Calculated properties

Formula & Space group & System & Functional & Remark & Result \\
\hline
otherwise hydrogen-covered germanium (001)-(2×1) surface & - & reaction F* + H* → HF(g) (recombinative desorption) at neighbouring atoms of two dimers in one row (Ge-F and Ge-H), in-plane supercell area 2.56 nm² & RPBE//r²SCAN+rVV10 & not checked against measurements & energy of reaction to the separated products 1.41 eV; reaction energy to the adsorbed products, before desorption 1.30 eV; energy required to desorb the gaseous product 0.11 eV \\
a-InGaO (In:Ga = 2:1) & - & O atom (bonded to 2 In and 2 Ga; 3.43 Å from the defect) at interstitial H (charge +1; as a hydroxyl; nearest metals Ga at 2.6 Å, In at 2.7 Å, In at 2.8 Å, In at 2.8 Å and Ga at 3.1 Å) & LAK on r²SCAN geometries & such values missed their lab check; a learned potential made the glass; the sign means little, as η is near 1 & electric quadrupole coupling constant C_Q of the O-17 nucleus 1.46 MHz \\
single iron adatom supported on monolayer PtSe2 in the 1T phase & - & - & rev-vdW-DF2 & the same calculation in r2SCAN+rVV10 missed its lab check on barriers & ΔE_hop, easy direction 0.538 eV \\
hydroxylated anatase TiO2(001), with 4.7 terminal OH per nm² & - & reaction O-H* + Ti(OiPr)4 → O-Ti(OiPr)3* + iPrOH (first ligand exchange), 1.28 nm² cell & RPBE//r²SCAN+rVV10 & r2SCAN+rVV10 missed its lab check on barriers; a barrierless path may exist; a lower path may exist; the path ends above the lowest product, and the step's own rise may be far lower & overall activation energy, largest rise from any state to a later one, with desorption included 0.57 eV \\
Ga-site-doped GaAs (F-43m) with 6.9×10²⁰ Ca atoms per cm³ (3.12% of that sublattice) & - & neutral dopants on a regular lattice, r2SCAN cell of the dopant-free crystal, SOC off & HSE06 on r²SCAN geometries & not checked against measurements & change in VBM energy due to doping, with the host atom cores as reference 0.074 eV; spectral weight retained by the valence band edge 92 %; projection of the VBM state onto Ca 2.4 %; dopant-induced CB edge shift (host-core reference) 0.045 eV; fraction of spectral weight preserved at the conduction band edge 90 %; percentage contribution of calcium to the conduction band minimum (CBM) 0.0 % \\
zirconium mononitride & Fm-3m, no. 225 & (1 1 1) surface, Zr atom 2.12 Å beneath the outermost atom on one side of a stepped slab, thickness 15.9 Å, in-plane cell 6.49 Å × 6.49 Å, cell angle 60° & DFT-r2SCAN & r2SCAN probably overstates the clean faces' magnetism & Bader effective charge Q 2.18 e; d_min(Zr-N) 2.279 Å; atomic magnetic moment 0.00 Bohr magnetons \\
gas-phase dissociative electron attachment e⁻ + SbH2(OtBu) → SbH2⁻ + OtBu & - & - & CCSD(T)//ωB97X-D3(BJ) & not checked against measurements & thermodynamic threshold energy at 0 K 1.49 eV \\
silicon-I & - & complex formed by an oxygen interstitial and a substitutional tellurium impurity, total spin moment of 0 μB in the +2 charge state and 1 μB in the +1 charge state & DFT-r2SCAN & such energies were too low in their lab check & vertical emission energy for radiative capture of an electron by the defect in charge state +2 0.31 eV; vertical photoionization energy for electron emission from charge state +1 0.37 eV; vertical photoluminescence energy for hole capture at charge +1 0.40 eV; E_opt (vertical), hole photoionization to the valence band from charge +2 0.46 eV \\
diffusion of H through the fcc Au lattice & - & - & RPBE & the same calculation in r2SCAN missed its lab check & Qd, including any defect formation 0.14 eV \\
GaAs(110) terminated by one OH per top Ga and one H per top As & - & etch step *Ga + *OH + HCl(g) + H2O(g) → *Ga-Cl + H2O(g) + H2O(g) (HCl turning OH into H2O, with H2O as the proton's relay), 1.35 nm² slab cell & HSE06-D3(BJ)//r²SCAN+rVV10 & not checked against measurements; a better way to the gas may need less; a higher saddle may lie on the way; a lower path may exist; the saddle covers only a later part of the step; the saddle may be that of another motion; the surface is metastable, as it has a lower form & overall energy barrier, desorption included (largest energy rise from any state to any later state) 1.34 eV \\
amorphous 3:2:1 indium-gallium-zinc oxide & - & 13 O atoms (those within 4 Å of the defect) at an O vacancy holding one H (charge -1; as H on metal; the missing O was bonded to 1 In, 1 Ga and 2 Zn; nearest metals Ga at 1.8 Å, Zn at 2.1 Å, In at 2.4 Å, Zn at 2.7 Å and Ga at 3.2 Å) & DFT-r2SCAN & not checked against measurements; a learned potential made the glass; it may ionize in a larger cell; metals trap two of the electrons, and in HSE06 such forms are almost never as stable as charge +1; without the cell's charged background, about 0.2 eV higher per unit of positive charge & mean initial-state O 1s core-level shift (CLS) in binding energy vs. the same atoms without the defect 0.08 eV \\
h-BN & P63/mmc & O on N's site next to O on N's site, at the measured lattice, charge +1, spin 1/2, about Cs symmetry, nucleus: N with 3 B at 1.43 to 1.48 Å, 2.9 Å from the atom with the most spin & DFT-HSE06 & - & isotropic hyperfine parameter A_iso of ¹⁴N 1.23 MHz; ¹⁴N dipolar HFCC A_dip (A∥ = A_iso + 2A_dip) 0.23 MHz; ¹⁴N quadrupole coupling constant e²qQ/h -0.48 MHz; quadrupolar asymmetry parameter ηQ 0.26; site spin magnetisation (Voronoi-cell integration) 0.003 electrons \\
rutile SnO2 & P42/mnm & Ta on Sn's site next to Zn on Sn's site, charge 0, spin 1/2, about Cs symmetry, nucleus: Sn with 6 O at 2.03 to 2.09 Å, 4.82 Å from the atom with the most spin, mean of 2 alike & r²SCAN on HSE06 geometries & - & site spin magnetisation (Voronoi-cell integration) 0.000 electrons \\
interstitial Cu atom in the vicinity of the a-Al2O3/a-InGaZnO4 interface & - & 1.2 Å into the amorphous InGaZnO4 from interface 1, bonded to 4 O at charge +3, bonded to 3 O at charge +1, Fermi level at the VBM of amorphous InGaZnO4, against fcc Cu & DFT-r2SCAN & one site in one model; not converged with the cell's size; not checked against measurements & defect formation energy in charge state +3 -1.82 eV \\
SiO2(101) (α-cristobalite, 4.9 single silanols/nm²) & - & band of the O-H stretch of weakly hydrogen-bonded OH bonded to Hf and Si (one mode per cell) at the reacting site after the step Si-O-H* + HfCl4 → Si-O-HfCl3* + HCl (earlier: SiCl4 binds at O-H and loses Cl as HCl, then H2O replaces the grafted group's Cl with OH, releasing HCl (three times)), 1.6 nm² per periodic cell & DFT-PBEsol & not checked against measurements; the product may have lower forms; rough, from few k-points & integrated IR absorption intensity per cell, summed over both in-plane polarisations 340 km/mol \\
zircon-type hafnium orthosilicate & - & complex formed by a silicon-on-hafnium antisite and a substitutional nitrogen impurity at the oxygen site, charge -2, spin 1/2, about C1 symmetry, nucleus: O with 1 Si at 1.60 Å and 1 Hf at 2.01 Å, 2.55 Å from the atom with the most spin & DFT-HSE06 & - & p-projected spin magnetization within the atom's PAW sphere 0.014 electrons \\
gas-phase reaction SiH[N(CH3)2]3 + SiH2Cl2 → SiCl[N(CH3)2]3 + SiH3Cl & - & - & ωB97X-D3(BJ) & - & distance between the Si and H atoms of the reacting bond in the first reactant 1.49 Å; Si–H Mayer bond order in the first reactant (reacting bond) 0.97; first reactant's Hirshfeld charge on silicon 0.41 e; length of the reacting Si–Cl bond in the second reactant 2.04 Å; Mayer bond order of the reacting Si-Cl bond in the second reactant 1.18; Hirshfeld charge at the Si center of the second reactant 0.35 e \\
wurtzite gallium(III) nitride & - & complex formed by a substitutional manganese impurity at the gallium site and a substitutional magnesium impurity at the gallium site, charge +1, spin 1, about Cs symmetry, nucleus: Mn with 4 N at 1.76 to 1.82 Å, part of the defect and with the most spin & PBEsol on HSE06 geometries & transition-metal guests' couplings missed their lab check; the orbital term is left out, and may be large & ⁵⁵Mn isotropic hyperfine coupling constant -83.9 MHz; dipolar part T of the ⁵⁵Mn hyperfine interaction (A∥ = a_iso + 2T) 11.5 MHz \\
AlH2Cl(ads) → AlHCl(ads) + H(ads) on Al/Cu-terminated η2-CuAl(001) in the b < c < a axis setting & - & - & optB88-vdW//rev-vdW-DF2 & this method puts whole depositions too far uphill & ΔrE for separately adsorbed species 0.11 eV \\
reaction Co(tmeda)Cl2* → Co(tmeda)Cl* + Cl* on Co(0001) & - & tmeda: tetramethylethylenediamine & harmonic transition-state theory on rev-vdW-DF2 & this method missed its lab check on barriers; a pose with a barely broken bond is lower; the path may not begin at the reactant's pose; it probably has a faster way to split; no saddle was found on the path; further bonds break past the saddle & log10 of the reverse reaction rate per site in s⁻¹ at unit coverages and 300 °C 11.9 \\
reaction RhCl3* → RhCl2* + Cl* on Si-terminated MnP-type RhSi(011) (axes b < a < c) precovered with 20.2 Rh per nm² & - & slab cell with a surface area of 1.58 nm² & r²SCAN+rVV10//rev-vdW-DF2 & the same calculation in rev-vdW-DF2 missed its lab check on clean surfaces' barriers; the saddle is mainly another motion than the bond's breaking; the clean surface's value is doubtful & ΔEa,app (covered − clean), with gas-phase reference states -2.06 eV \\
diffusion of the Ti self-interstitial along the (131) twin boundary in C54 TiSi2 & - & with a the shortest axis and c the longest & DFT-PBEsol & not checked against measurements & defect segregation energy, E_seg, from the TiSi2 bulk to the boundary (negative for attraction) -0.95 eV \\
a-InGaO (In:Ga = 1:5) & - & Ga atom (bonded to 5 O; 2.83 Å from the defect) at an O vacancy (charge +2; the missing O was bonded to 1 In and 2 Ga; nearest metals Ga at 2.2 Å, Ga at 2.4 Å, Ga at 2.8 Å, Ga at 2.8 Å and In at 2.9 Å) & DFT-r2SCAN & not checked against measurements; a learned potential made the glass; without the cell's charged background, about 0.2 eV higher per unit of positive charge; with the core hole its sign may differ & Ga 1s BE shift (initial state only) vs. mean Ga BE of the defect-free film -0.36 eV; initial-state contribution to the Ga 1s binding energy shift, referenced to the same atom with no defect present 0.15 eV \\
AlGaS2Se in a single α-In2Se3-type layer with bottom-up stacking S, Al, Se, Ga, S & - & the polar form is the one with its fourfold metal below, in a form with sixfold metals and the middle anion off-centre, on the polar form's lattice & DFT (LDA) & not checked against measurements & E − E_polar -195.81 meV per 5-atom cell \\